As2Sb2Br5ClI6, two-dimensional crystal / PBE / alloy formation energy referenced to the corresponding AsSbCl3I3 and AsSbBr3I3 sheets: 0.698 meV atom⁻¹